Computed values

compound	symmetry	system	theory	remark	result	measured
MoSeTe	Cm	2D sheet, number of layers: 1	LDA	doubtful: it includes the strain energy of another functional's geometry	E$_{form}$ -0.42 eV atom⁻¹	-
TiRu2Al	P4/mmm	(110) surface, 10.7 Å film	r²SCAN	-	density of states N(E) averaged over approximately E$_{F}$ ± 0.2 eV 0.607 states/eV per atom	-
Al$_{2}$CS	P3m1	(11$\bar{2}$0) surface plane, 6.9 Å thick film	HSE06@PBE	-	calculated band-gap energy 2.43 eV	-
Bi$_{2}$O$_{2}$Se	I4/mmm	point defect O$_\text{i}^{0}$, 25-atom supercell, elemental reference states	SCAN	doubtful: it includes the strain energy of another functional's geometry	ΔE$_{f}$ -0.78 eV	-
thortveitite (Sc2Si2O7)	C2/m	Ga substituting for Si, 1 in 6	LDA	-	calculated largest E$_{g}$ near the Fermi energy 4.010 eV; calculated ε(lowest unoccupied) − ε(highest occupied) 0.185 eV	-
BiTaN$_{2}$S	P$\bar{6}$m2	point defect v$_\text{Bi}^{0}$, cell size N$_{atoms}$ = 30	r²SCAN	-	average nearest-neighbor outward relaxation at the defect site 0.362 Å; maximum host-atom displacement Δr$_{max}$ 0.391 Å	-
body-centered cubic Mo	-	(111) surface plane, 8.2 Å thick film	PET-OMAD-S (machine-learned potential)	-	specific surface energy 3.30 J m-2	Mo (bcc, Im-3m): mean surface energy = 2.2 J/m²
In$_{3}$Al$_{3}$SbP$_{2}$As$_{3}$	P31m	-	HSE06	-	calculated band-gap energy 1.61 eV	-
CuSnO$_{2}$	P4mm	-	PBE+D3(BJ)	-	a-axis lattice constant 3.859 Å; unit cell dimension c 4.059 Å; calculated density 5.886 g/cm³; mean NN distance 2.035 Å; average layer spacing d$_{avg}$ 4.059 Å	-
In3TeSeS	Cm	isolated sheet, thickness 1 layer	PBE+D3(BJ)	-	mean NN distance 2.636 Å; vertical distance between the top and bottom atoms 5.872 Å; a-axis lattice constant 4.079 Å; unit cell dimension b 21.05 Å	-
α-GeSe	Pnma	sheet, 3 layers	rev-vdW-DF2	-	mean NN distance 2.567 Å; vertical distance between the top and bottom atoms 13.69 Å; average layer spacing d$_{avg}$ 5.546 Å	-
ordered Mg$_{0.5}$Zn$_{0.5}$O	R$\bar{3}$m	(10$\bar{1}$0) surface plane, 3.5 Å thick film	PBEsol	-	electron affinity (EA) 3.99 eV	-
Cs$_{2}$PbSnCl$_{6}$	P4/m	-	HSE06@PBE	-	calculated band-gap energy 1.98 eV	-
NbS$_{2}$Cl$_{2}$	C2/m	2D sheet, thickness of 2 layers	HSE06@PBE	-	ionization energy 5.86 eV	-
alpha-quartz GeO$_{2}$	P3$_{2}$21	point defect v$_\text{Ge}^{0}$, 27-atom supercell, Ge-rich conditions	SevenNet-l3i5+D3(BJ) (machine-learned potential)	-	ΔE$_{f}$ 11.52 eV	-
orthorhombic PdSe$_{2}$	-	point defect v$_\text{Se}^{0}$, 24-atom supercell, Se-rich conditions	r²SCAN	doubtful: it includes the strain energy of another functional's geometry	ΔE$_{f}$ 1.36 eV	-
AlCl3	-	Si substitutional on Al in a sheet, on 1 of 8 sublattice sites	LDA	-	electron affinity (EA) 5.21 eV	-
AlGaP2O8	C2	-	TPSS	doubtful: it includes the strain energy of another functional's geometry	E$_{form}$ -2.42 eV atom⁻¹	-
MnZnTe2	Pnnm	(001) surface, 8.3 Å film	PBE	-	density of states N(E) averaged over approximately E$_{F}$ ± 0.4 eV 0.361 states/eV per atom; spin polarisation near the Fermi level 0.43 %; largest single-site spin moment (m$_{max}$) 4.263 Bohr magnetons	-
Ag2Cu3Al5	C2/m	-	PBEsol	-	density of states N(E) averaged over approximately E$_{F}$ ± 0.2 eV 0.216 states/eV per atom	-
double perovskite Sr$_{2}$ZnWO$_{6}$	P2$_{1}$/c	(010) surface plane, 5.6 Å thick film	PBE0@PBE	-	electron affinity (EA) 1.47 eV	-
ordered Hf$_{1.5}$Ti$_{1.5}$CrN$_{4}$	Immm	-	vdW-DF2	-	density of states N(E) averaged over approximately E$_{F}$ ± 0.4 eV 0.417 states/eV per atom; spin polarisation near the Fermi level 3.48 %; largest single-site spin moment (m$_{max}$) 2.613 Bohr magnetons	-
Co	Fd$\bar{3}$m	(001) surface plane, 4.3 Å thick film	MACE-MPA-0 (machine-learned potential)	-	specific surface energy 2.47 J m-2	Co (Fm-3m): mean surface energy = 1.95 J/m² (solid-vapour, near melting point)
Sc$_{2}$VN$_{3}$	P$\bar{3}$m1	(10$\bar{1}$0) surface plane, 10.5 Å thick film	PBE	-	density of states N(E) averaged over approximately E$_{F}$ ± 0.2 eV 0.398 states/eV per atom	-